Computed values

| compound | space group | system | functional | remark | result | measured |
|---|---|---|---|---|---|---|
| In3AlAs3Sb | Pm | - | DFT-r2SCAN | - | mass density 5.211 g/cm^3; mean NN distance 2.586 Å; cell parameter a 7.481 Å; lattice constant b 4.318 Å; c-axis length 7.509 Å; β (conventional cell) 109.4 deg | - |
| Cd2MgGe3As6 | C2 | - | HSE12s | - | atomic volume 25.0 Å³/atom | - |
| Ga2AgPd2Y | P-3m1 | - | WC | - | DOS within ~0.2 eV of EF 0.439 states/eV per atom | - |
| ordered TiTa0.5Nb0.5C2 | Pmm2 | - | DFT-HSE06 | - | atomic volume 10.5 Å³/atom | - |
| ZrSr6O8 | Fm-3m | at p = 4 GPa | PET-OMat-S+D3(BJ) (machine-learned potential) | - | directionally averaged lattice thermal conductivity κL at 300 K 7.014 W/(m K); κl,avg (300 K, no isotope scattering) 7.040 W/(m K) | - |
| Ca3Sr3SiS8 | R-3m | - | DFT-PBEsol | without LO-TO splitting | highest phonon wavenumber at q = 0 (without LO–TO splitting) 328 cm-1 | - |
| InBiS2 | R-3m | - | DFT-PBEsol | - | atomic volume 24.8 Å³/atom | - |
| Cu2PtPd5 | I4/mmm | - | EAM (force field) | - | isotropic aggregate VS 2.053 km/s; Debye temperature from elastic constants 285.0 K | - |
| Tl4NaBr3I2 | C2/m | - | DFT-PBEsol | - | mh* (harmonic average over directions) 0.896 mₑ; Voigt–Reuss–Hill shear modulus 6.45 GPa; VRH Young's modulus 17.05 GPa; Poisson's ratio from the Hill-averaged bulk and shear moduli 0.321; isotropic aggregate VP 1.998 km/s | - |
| PtPbBiO6 | P312 | - | SevenNet-0 (machine-learned potential) | - | lowest optical phonon frequency at Γ (imaginary shown as negative) 59.02 cm-1 | - |
| ordered Cd0.8Zn0.2Se0.2Te0.8 | I-4m2 | -2.25% (001) biaxial strain, out-of-plane dimension fixed | DFT-PBEsol | without LO-TO splitting | highest phonon wavenumber at q = 0 (without LO–TO splitting) 194 cm-1 | - |
| Pb2MgS3 | Immm | - | DFT-PBEsol | - | enthalpy of formation -0.82 eV per atom | - |
| ordered HgSe0.75Te0.25 | R-3m | - | MS1 | doubtful: it includes the strain energy of another functional's geometry | enthalpy of formation -0.04 eV per atom | - |
| Sr2ZrSnO6 | Pm | - | r2SCAN+rVV10 | doubtful | mh* (harmonic average over directions) 3.938 mₑ | - |
| ZrN | P6_3/mmc | - | DFT-r2SCAN | - | Debye temperature from elastic constants 662.5 K | ZrN (B1, Fm-3m): Debye temperature = 515 K (calorimetric, computed per mole of metal atoms only, low-temperature specific heat) |
| Rb2AsPS4 | P1 | - | rev-vdW-DF2 | doubtful | mh* (harmonic average over directions) 1.968 mₑ | - |
| Zn6GeO8 | Fm-3m | - | DFT-r2SCAN | - | ⟨ε∞⟩ 4.231; orientationally averaged refractive index in the long-wavelength limit 2.057; optical birefringence (extraordinary minus ordinary) 0.000 | - |
| ZnIr7 | Fm-3m | - | PET-MAD-S 1.6 (machine-learned potential) | - | enthalpy of formation -0.03 eV per atom | - |
| Pb2Hf | Cmcm | - | DFT-r2SCAN | without LO-TO splitting | highest phonon wavenumber at q = 0 (without LO–TO splitting) 125 cm-1 | - |
| MoCs2OBr5 | I4mm | (001) in-plane biaxial strain of +3% | DFT-r2SCAN | without LO-TO splitting | highest phonon wavenumber at q = 0 (without LO–TO splitting) 982 cm-1 | - |
| Ti2ScNaO6 | R3 | - | PBEsol+U | - | ⟨ε∞⟩ 5.364; orientationally averaged refractive index in the long-wavelength limit 2.316; optical birefringence (extraordinary minus ordinary) -0.135 | - |
| Y6WO12 | R-3 | +1.2% uniaxial strain along [0001] | DFT-r2SCAN | - | ΔE vs. the undeformed cell 1.300 meV/atom; applied uniaxial stress (σ > 0 for tension) 2.537 GPa | - |
| CuAlBaAs2 | I-4m2 | - | DFT-r2SCAN | doubtful: the gap is so narrow that the bands may be crossed or inverted | calculated minimum direct band gap 0.327 eV | - |
| WMo2H3 | Cmcm | - | DFT-HSE06 | - | bulk modulus B 303 GPa | - |